Calculated properties

Compound; System; Functional; Remark; Result
bare W(110) surface; "reaction Hf(NMe2)4 → C8H23HfN4* + H* (by C-H scission; Hf(NMe2)4 = tetrakis(dimethylamido)hafnium) at a full inhibitor layer of butanethiol (bound by BuSH → C4H9* + S* + ½ H2; 2.7 per nm²), less one molecule per cell,, 1.48 nm² cell"; r²SCAN+rVV10; an unconfirmed saddle; "r‡(C–H) for the reacting atoms 1.55 Å; r‡(H–W) for the reacting atoms 1.82 Å; r‡(C–W) for the reacting atoms 2.55 Å"
bare Ru(0001) surface; "reaction HfCp(NMe2)3 → C11H22HfN3* + H* (by C-H scission; HfCp(NMe2)3 = (cyclopentadienyl)tris(dimethylamido)hafnium) at a full inhibitor layer of diethyl sulfide (bound by Et2S → C2H5S* + C2H5*; 2.5 per nm²), 1.57 nm² cell"; r²SCAN+rVV10; "an unconfirmed saddle; the inhibitors move aside, over an unknown barrier"; "r‡(C–H) for the reacting atoms 1.64 Å; r‡(H–Ru) for the reacting atoms 1.73 Å; r‡(C–Ru) for the reacting atoms 2.43 Å"
bare Cu(111); "reaction HfCp(NMe2)3 → C11H22HfN3* + H* (by C-H scission; HfCp(NMe2)3 = (cyclopentadienyl)tris(dimethylamido)hafnium) at a full inhibitor layer of iodoethane (bound by EtI → C2H5* + I*; 2.7 per nm²), 1.48 nm² cell"; r²SCAN+rVV10; "an unconfirmed saddle; the inhibitors move aside, over an unknown barrier"; "r‡(C–H) for the reacting atoms 1.83 Å; r‡(H–Cu) for the reacting atoms 1.75 Å; r‡(C–Cu) for the reacting atoms 2.91 Å"
bare Mo(110) surface; "reaction Ru(EtCp)2 → C14H17Ru* + H* (by C-H scission; Ru(EtCp)2 = bis(ethylcyclopentadienyl)ruthenium) at a full inhibitor layer of ethanol (bound by EtOH → C2H5O* + ½ H2; 5.9 per nm²), less one molecule per cell,, 1.54 nm² cell"; r²SCAN+rVV10; the reference layer relaxed to a lower form; "r‡(C–H) for the reacting atoms 1.46 Å; r‡(H–Mo) for the reacting atoms 2.00 Å; r‡(C–Mo) for the reacting atoms 2.59 Å"